Calculated properties

ZnLa in Pm3̄m, in the unit cell of MgLa by r2SCAN meta-GGA → Debye temperature (elastic) 191.0 K
InBP₂ in P3m1 by GGA-PBEsol → Debye temperature (elastic) 397.7 K
HgZn₂S₃ in P3m1 by GGA-PBEsol → Debye temperature (elastic) 259.1 K
fcc platinum by GGA-PBE → Debye temperature (elastic) 219.6 K [experimental value: Debye temperature = 225 K]